Calculated properties

| Crystal | Symmetry | Case | Functional | Remark | Result |
|---|---|---|---|---|---|
| m-HfO<sub>2</sub> (011) slab in vacuum (P21/c, 8 cation layers) | - | H<sub>2</sub>O uptake: 5 per 37 Å² per face | r2SCAN+rVV10 | not checked against measurements | average bond distance in metal layer 1 counting inward from the surface (mean of top and bottom) 2.122 angstrom; average bond distance in metal layer 2 counting inward from the surface (mean of top and bottom) 2.118 angstrom; average bond distance in metal layer 3 counting inward from the surface (mean of top and bottom) 2.123 angstrom; average bond distance in metal layer 4 counting inward from the surface (mean of top and bottom) 2.121 angstrom |
| Ti2N | P42/mnm | Ta on Ti's site | DFT (r2SCAN) | - | local magnetic moment on Ta 0.0 Bohr magnetons; V<sub>rel</sub> 1.8 Å3; minimum Ta-N distance 2.10 angstrom |